| Formula | System | Method | Remark | Result | experiment |
|---|---|---|---|---|---|
| gadolinium aluminate (110) with a rhombohedral alumina(01-12) overlayer | - | r²SCAN+rVV10 with HSE06 band edges | 4f levels left out | valence offset (film less substrate) 0.08 eV; conduction offset (film less substrate) 1.44 eV | - |
| W(110) on GaN(10−10) (wurtzite structure) | - | r²SCAN+rVV10 with HSE06 band edges | - | electron barrier 1.11 eV | W on GaN: Schottky barrier for electrons = 0.8 eV |
| cobalt(10-10)/germanium selenide monolayer junction | - | r²SCAN+rVV10 with HSE06 band edges | the sheet didn't stay whole; this method failed a lab check: a barrier's change between two contacts, against spectra | electron barrier 1.041 eV; hole barrier 0.83 eV | - |
| Hg0.375Zn0.625Se/Hg0.375Mg0.625S0.625Se0.375 heterojunction, coherently strained to (001)-oriented Hg0.5625Mg0.4375S | - | HSE06+SOC | - | electron barrier from the first layer into the second 0.266 eV; hole barrier from the first layer into the second 0.702 eV; calculated first layer's gap 1.125 eV; calculated second layer's gap 2.094 eV | - |
| Rh2Ge on a cadmium selenide (0001) substrate | - | DFT-r2SCAN | - | interface energy 0.84 J/m² | - |
| NiGe(212)/Ge(001) contact with P dopant atoms on interfacial Ge sites | 0.78×10¹⁴ per cm² | DFT-r2SCAN | the Fermi level reaches a band edge; an idealized interface; this method failed its lab check | shift of the electron barrier (doped less clean) -0.01 eV | - |
| iron on an AlGaAs2(110) substrate | - | r²SCAN with HSE06 band edges | this method failed a lab check: a barrier's change between two contacts on one III–V crystal; this method failed a lab check: a barrier's change between two nitrides or other such compounds on Si or Ge | electron barrier 0.63 eV; hole barrier 1.11 eV | - |
| BST50(100) [perovskite (110)]/CdZnTe2(100) [zincblende (110)] interface | - | r²SCAN+rVV10 | - | work of separation 0.64 J/m²; shortest distance across 1.95 Å; interface dipole -0.96 eV | - |